Calculations on Hf on Si's site next to interstitial H in α-quartz SiO2 (P3221) (charge +1, atom: Hf with 4 O at 1.90 to 2.09 Å, part of the defect) with r2SCAN ΔSCF (remark: such values missed their lab check, which had only other elements; the frozen core may make Hf's shifts 10 to 20% too large) yield a core-level Hf 4f binding-energy shift (relative to Hf on Si's site at charge 0) of 1.64 eV, an initial-state part of the Hf 4f shift (relative to Hf on Si's site at charge 0) of 1.67 eV and a final-state (screening) part of the Hf 4f shift (relative to Hf on Si's site at charge 0) of -0.03 eV.